Computed values

gaseous Mn(NH2)(CO)3, name: amidotricarbonylmanganese; ωB97X-D3(BJ); distance between the manganese and nitrogen atoms: 1.812 Å; distance from the Mn centre to the nearest ligand C atom: 1.786 Å; maximum centre-to-ligand Mn–C distance: 1.817 Å; narrowest C–Mn–C angle: 91 degrees; max. bond angle C-Mn-C: 92 degrees; smallest C–Mn–N bond angle: 100 degrees